Simulation summary

r2SCAN gives aluminum on gallium's site with extra hydrogen near the interface of amorphous SiO2 on amorphous InGaZnO4, model 2 (at a depth of 2.3 Å in amorphous InGaZnO4 from interface 1) (remark: one site in one model; not checked against measurements) a binding energy (positive if bound) relative to a free H atom (Fermi level at the VBM of amorphous InGaZnO4) of 4.58 eV, a binding energy (positive if bound) relative to a free H atom (Fermi level at mid-gap of amorphous InGaZnO4) of 3.83 eV and a binding energy (positive if bound) relative to a free H atom (Fermi level at the CBM of amorphous InGaZnO4) of 3.07 eV. r2SCAN predicts that O-deficient site (V_O) with added H close to the a-Al2O3/a-InGaZnO4 interface (at a depth of 2.0 Å in amorphous Al2O3 from interface 2) (remark: one site in one model; not checked against measurements) has a binding energy (positive if bound) relative to a free H atom (charge +1 before and after) of 4.17 eV. r2SCAN predicts that an O vacancy with added H near the interface of amorphous Al2O3 on amorphous InGa3Zn2O8 (2.6 Å into the amorphous InGa3Zn2O8 from interface 1) (remark: one site in one model; the passivant doesn't stay bonded at the defect; not checked against measurements) has a binding energy (positive if bound) relative to a free H atom (charge +1 before and after) of 3.17 eV.